{"formula": "interstitial oxygen just below the rhodium (100) surface", "case": "6 O* per cell, areal density 10.4 nm⁻², weakest-binding one moved to its minimum-energy site in the first 2.15 Å under the surface, other O* staying adsorbed", "xc": "BEEF-vdW on rescaled rev-vdW-DF2 geometries", "remark": "the same calculation in rev-vdW-DF2 missed its lab check on pure metals; the layer reconstructs the surface, and other reconstructions may be lower", "energy relative to adsorbed O [eV]": 0.68}
{"formula": "Si-terminated fluorite CoSi2(210) with a flat, clean surface", "case": "primitive in-plane cell", "xc": "r²SCAN", "remark": "not checked against measurements", "share of reflected electrons that change band": 0.45}
{"formula": "gaseous Si(nPr)F2", "case": "name: difluoro(propyl)silicon", "xc": "ωB97X-D3(BJ)", "Hirshfeld charge of the silicon atom [e]": 0.41, "Hirshfeld charge on the propyl ligand [e]": 0.00, "Hirshfeld atomic charge of each F [e]": -0.20, "Hirshfeld ρs(Si)": 0.72, "Hirshfeld spin population on the propyl ligand": 0.16, "Hirshfeld Nα − Nβ for each F atom": 0.06}
{"formula": "gaseous Co(NHSi(NH2)3)Cp", "xc": "ωB97M-V//ωB97X-D3(BJ)", "remark": "a ground state's spin is unsure", "energy of the doublet relative to the quartet [kJ/mol]": 8.6}
{"formula": "MoBr2(ads) → MoBr(ads) + Br(ads) on the Mo(321) surface", "xc": "rev-vdW-DF2", "transition-state Mo–Br bond length for the bond being broken [Å]": 2.96, "TS imaginary mode frequency with a frozen slab (absolute value) [cm^-1]": 32, "net Bader charge of the adsorbate at the transition state [e]": -0.90, "ZPE difference between transition state and initial state [eV]": -0.01}
{"formula": "gaseous Ru(CO)3(NCMe)", "case": "name: (acetonitrile)tricarbonylruthenium", "xc": "ωB97M-V//ωB97X-D3(BJ)", "remark": "not checked against measurements; far from the other functionals", "adiabatic ionization energy [eV]": 6.21}
{"formula": "w-AlN", "case": "vacancy on the N sublattice (V_{N}), μ_tot(q = -1) = 0 μB, μ_tot(q = -2) = 1 μB", "xc": "DD-r2SCAN", "remark": "the spin is unsure; a lower electronic state was found; such values missed their lab check", "vertical photoionization energy for electron emission from charge state -2 [eV]": 1.96, "Eem for hole capture at q = -2 (vertical, if radiative) [eV]": 4.69}
{"formula": "aqueous cleavage of the Zn-O bond of Zn(OH)(H2O)2-OZn(OH)(H2O)2 (a cluster model of an oxide of In, Ga, Zn or Sn, such as IGZO or ITO) by Cl⁻", "case": "microsolvated by 3 additional H2O, etchant at 1 M, associative route (new group binds the metal first), not the lowest identified", "xc": "ωB97M-V/C-PCM//B3LYP-D4", "remark": "this method missed its lab check; rough, as a constrained structure stands in for a saddle; the metal has fewer neighbors than in many solids, so may react far more easily than its film; the metal may hold too few waters; ωB97M-V's barriers on metals are below measured ones; forms with a further bridge, which can be much lower, were left out", "free energy of activation ΔG_act (25 °C, max. rise from reactants or any prior minimum) [kJ mol⁻¹]": 50.6}
{"formula": "adlayer of ZrCp on Si-terminated ZrSi2(021) (axes c < a < b)", "case": "surface cell area 1.53 nm²", "xc": "RPBE//rev-vdW-DF2", "remark": "not checked against measurements", "mean reaction energy per adsorbate for forming the adlayer from Zr(s), CH4(g) and H2(g), at 5.2 nm⁻² [eV]": 5.92}
{"formula": "gas-phase dissociative ionization e⁻ + Hf(NHMe)4 → Hf(NHMe)3⁺ + NHMe + 2 e⁻", "xc": "PBE0-D3(BJ)//ωB97X-D3(BJ)", "remark": "not checked against measurements", "thermochemical threshold at 0 K [eV]": 9.54}
{"formula": "amorphous multicomponent oxide with In, Ga and Zn cations in a mole ratio of 1:3:2", "case": "Zn atom (bonded to 4 O; 3.38 Å from the defect) at an O vacancy (charge 0; the missing O was bonded to 1 In, 1 Ga and 1 Zn; nearest metals Zn at 1.5 Å, Ga at 1.6 Å, In at 2.5 Å, Ga at 3.1 Å and Ga at 3.1 Å)", "xc": "LAK on r2SCAN geometries", "remark": "such values missed their lab check; a learned potential made the glass", "⁶⁷Zn quadrupolar coupling constant C_Q [MHz]": 8.1}
{"formula": "gaseous SnMe2(tBu)⁺", "case": "singlet, cation of: (tert-butyl)dimethyltin", "xc": "ωB97X-D3(BJ)", "minimum center–ligand bond length r(Sn–C) [Å]": 2.103, "longest Sn(center)–C(ligand) distance [Å]": 2.135, "θ_min(C–Sn–C) [deg]": 117, "largest angle subtended at Sn by two C atoms [deg]": 122}
{"formula": "a-Al2O3 with a surface OH coverage of 7.2 per nm²", "case": "reaction O-H* + SiMe2(nOct)(NMe2) → O-SiMe2(nOct)* + HNMe2 (SiMe2(nOct)(NMe2) = (dimethylamino)dimethyl(octyl)silane), 2.22 nm² supercell", "xc": "r2SCAN+rVV10", "remark": "this method missed its lab check on barriers; a lower path may exist; crowded by its periodic images; one patch of a glass that a learned potential made; the slab has a lower form", "barrier height measured from the adsorbed state [eV]": 1.18}
{"formula": "cubic diamond (C)", "case": "Mg at a substitutional site (Mg_{C}), charge state -2, free-carrier scattering neglected, defect concentration 1 × 10²⁰ cm⁻³, T = 300 K, RTA", "xc": "HSE06 (partly with r2SCAN force constants) + T-matrix and Boltzmann transport", "remark": "the same calculation in r2SCAN missed its lab check on dopants that give free carriers; from a small supercell, whose images affect the defect strongly", "phonon frequency f_50 at 50% of the accumulated κph [THz]": 5.1, "phonon MFP Λ at κ_cum/κL = 50% [nm]": 2500}
{"formula": "diamond cubic Si", "sg": "Fd-3m", "case": "As_{i} diffusion, path: the lowest for long-range travel, charge -1", "xc": "HSE06", "migration energy barrier [eV]": 0.63}
{"formula": "clean Ru(0001) surface", "case": "C atom (in C3NiO3; bonded to O and Ni) of the adsorbed product of the step Ni(CO)4 → Ni(CO)3* + CO*, surface coverage 0.99 nm⁻²", "xc": "PBEsol ΔSCF on r2SCAN+rVV10 geometries", "remark": "not checked against measurements; the product may have lower forms", "C 1s CLS with the bare substrate's work function added, vs. gaseous Ni(CO)4 (C site bonded to O and Ni) [eV]": -3.02}
{"formula": "H-passivated Ge(100)-2×1 with each dimer atom bonded to one H", "case": "reaction Ge-H* + PH3 → Ge-PH2* + H2, 1.28 nm² supercell", "xc": "optB88-vdW//r2SCAN+rVV10", "remark": "not checked against measurements", "ΔE, separated reactants → adsorbed products [eV]": -0.45, "overall reaction energy, separated reactants to separated products [eV]": -0.41, "desorption energy E_des of the gas-phase product [eV]": 0.04}
{"formula": "rutile GeO2", "sg": "P42/mnm", "case": "N on O's site, charge -1, no free-carrier scattering, 1e20 defects/cm³", "xc": "r2SCAN + T-matrix and Boltzmann transport", "remark": "this method missed its lab check on dopants that give free carriers; the defect's scattering is probably a little low", "300 K lattice thermal conductivity k⊥c [W m⁻¹ K⁻¹]": 42.8, "c-axis lattice thermal conductivity κL at 300 K [W m⁻¹ K⁻¹]": 68.4}
{"formula": "clean TiN(100)", "case": "thiophene adsorbed, 1.16 nm² supercell", "xc": "RPBE//r2SCAN+rVV10", "remark": "not checked against measurements", "adsorption energy for molecular (undissociated) adsorption, negative if favourable [eV]": 0.38}
{"formula": "NH2O⁻-induced splitting of Si(OSiH3)2(OH)-OSiH3 (SiO2 model cluster) at its Si–O bond under aqueous conditions", "case": "3 additional explicit H₂O, etchant at 1 mol L⁻¹, associative reaction path", "xc": "PBE0-D3(BJ)/SMD//B3LYP-D4", "remark": "this method missed its lab check", "relative free energy ΔG of the adduct INT3 at 25 °C with the separated reactants as reference [kJ mol⁻¹]": -1.0, "fourth transition-state free energy with respect to infinitely separated reactants (silicon–oxygen bond cleavage, 25 °C) [kJ mol⁻¹]": 35.2, "relative Gibbs energy of the post-reaction complex (25 °C, separated reactants as zero) [kJ mol⁻¹]": -10.9}
{"formula": "amorphous In-Ga-Zn oxide (In:Ga:Zn = 2:2:1)", "case": "Ga atom (neighbours O at 1.84, 1.86, 1.88, 2.00 and 2.24 Å; nearest metal In at 2.83 Å), defect-free, quenched sample 1", "xc": "r2SCAN ΔSCF", "remark": "not checked against measurements; a learned potential made the glass", "gallium 2p core-level binding energy minus its mean value in the film without defects [eV]": -0.08}
{"formula": "amorphous In-Ga-Zn oxide (In:Ga:Zn = 3:1:2)", "case": "In atom (bonded to 6 O; 3.55 Å from the defect) at an O vacancy holding one H (charge +1; as H on metal; the missing O was bonded to 3 In and 1 Zn; nearest metals Zn at 1.7 Å, In at 2.2 Å, In at 2.5 Å, In at 2.6 Å and In at 3.4 Å)", "xc": "r²SCAN", "remark": "not checked against measurements; a learned potential made the glass; includes a lasting rearrangement of the glass; without the cell's charged background, about 0.2 eV higher per unit of positive charge; with the core hole its sign may differ", "In 1s binding energy shift in the initial-state approximation, relative to the In mean in the pristine film [eV]": 0.18, "In 1s BE shift (initial state only, same atom, defective minus pristine) [eV]": 0.03}
{"formula": "amorphous multicomponent oxide with In, Ga and Zn cations in a mole ratio of 2:1:1", "case": "Zn atom (neighbours O at 1.88, 1.89 and 1.90 Å; nearest metal Ga at 2.91 Å; 2.22 Å from the defect) at an O vacancy (charge +2; the missing O was bonded to 2 In and 2 Zn; nearest metals Zn at 2.2 Å, Zn at 2.4 Å, In at 2.5 Å, In at 2.7 Å and Ga at 2.9 Å)", "xc": "HSE06 on r2SCAN geometries", "remark": "such values missed their lab check; a learned potential made the glass; includes a lasting rearrangement of the glass", "⁶⁷Zn quadrupolar coupling constant C_Q [MHz]": 60.6, "quadrupolar asymmetry": 0.12}
{"formula": "gaseous GeMe3(dmae)", "case": "name: (2-dimethylaminoethoxy)trimethylgermane", "xc": "ωB97M-V//ωB97X-D3(BJ)", "weight of N-centered 2p orbitals in the vertical-ionization hole orbital [%]": 61, "weight of H-centered 1s orbitals in the vertical-ionization hole orbital [%]": 20, "weight of C-centered 2p orbitals in the vertical-ionization hole orbital [%]": 9, "root-mean-square orbital radius r_rms of the electron removed by vertical ionization [Å]": 1.8}
{"formula": "amorphous Ga-Zn oxide (Ga:Zn = 5:1)", "case": "O atom (bonded to 1 Ga and 2 Zn; 3.29 Å from the defect) at an O vacancy holding one H (charge +1; as H on metal; the missing O was bonded to 2 Ga and 1 Zn; nearest metals Ga at 1.9 Å, Ga at 2.0 Å, Ga at 3.2 Å, Ga at 3.3 Å and Zn at 3.5 Å)", "xc": "r²SCAN", "remark": "not checked against measurements; a learned potential made the glass; without the cell's charged background, about 0.2 eV higher per unit of positive charge; with the core hole its sign may differ", "O 1s binding energy shift in the initial-state approximation, relative to the O mean in the pristine film [eV]": -0.53, "O 1s BE shift (initial state only, same atom, defective minus pristine) [eV]": -0.02}
{"formula": "Si-doped polar orthorhombic ZrO2 (Pca2₁) with Si on 6.25% of cation sites", "case": "(001) film, -3% biaxial strain, one Zr30Si2O64 SQS, lowest-barrier unconstrained switching path found, 32 f.u.", "xc": "GGA-PBEsol", "remark": "not checked against measurements; the path passes a structure below both polar states", "polarization switching barrier [meV per formula unit]": 15.5}
{"formula": "the product complex of the gas-phase ligand exchange TaBr5 + Zn(C2H5)2 → Ta(C2H5)Br4 + Zn(C2H5)Br", "case": "singlet", "xc": "ωB97X-D3(BJ)", "Zn–Br distance (bond formed in the reaction) [Å]": 2.52, "MBO of the Zn–Br bond that forms in the reaction": 0.45}
{"formula": "a-HfO2 with a surface OH coverage of 6.7 per nm²", "case": "bis(cyclopentadienyl)dimethylhafnium adsorbed on a full inhibitor layer of bis(dimethylamino)dimethylsilane (bound by SiMe2(NMe2)2 + H* → SiC4H12N* + C2H7N; 1.7 per nm²), 1.19 nm² periodic slab, gas held at 10 Pa", "xc": "transition-state theory on optB88-vdW//r2SCAN+rVV10", "remark": "not checked against measurements; one patch of a glass that a learned potential made; with estimated vibrations", "log10(equilibrium coverage) of the molecularly adsorbed species at 250 °C, as a fraction of sites and with reactions neglected": -6.9}
{"formula": "a free-standing (101) film of 12 cation layers cut from polar orthorhombic (Pca21) ZrO2", "case": "polar axis c, bare, faces named by its polarization as cut", "xc": "r2SCAN+rVV10", "remark": "not checked against measurements; the film left that phase as it relaxed, and what it became depends on the search; the k-mesh can miss a band edge", "ionization potential of the positively poled surface [eV]": 6.42, "ionization potential (IP) of the negative polar face [eV]": 6.41, "electron affinity E_vac − EC on the side with positive bound polarization charge [eV]": 2.43, "Eea (negatively polarised face) [eV]": 2.42, "calculated band gap (counting any surface states) [eV]": 3.99}
{"formula": "α-AlF3(01-12), 5c site", "case": "reaction Al(NMe2)2* + F* + HNMe2(g) → Al(NMe2)3* + HF(g) at a top Al atom (originally bonded to 5 F), 1.92 nm² surface cell", "xc": "rev-vdW-DF2//r2SCAN+rVV10", "remark": "not checked against measurements; a state may be metastable", "ligand uptake energy (negative = exothermic) [eV]": 1.34}
{"formula": "Al(C2H5)Cl2(ads) → Al(C2H5)Cl(ads) + Cl(ads) on Al-terminated Al3Ta(110)", "xc": "r2SCAN+rVV10//rev-vdW-DF2", "remark": "the same calculation in rev-vdW-DF2 missed its lab check", "ETS − EIS, with the adsorbed reactant as initial state [eV]": 0.57, "ETS relative to the gas-phase reactant [eV]": -1.63}
{"formula": "AlH(CH3)2_ad on the NiAl(110) facet terminated by both Al and Ni and already bearing CO at a surface density of 8.5 nm⁻²", "case": "surface cell area 0.94 nm²", "xc": "r2SCAN+rVV10//rev-vdW-DF2", "remark": "the same calculation in rev-vdW-DF2 missed its lab check on clean surfaces; it binds differently on the clean surface", "ΔΔE_ads vs. clean surface (positive = weaker binding) [eV]": 1.07}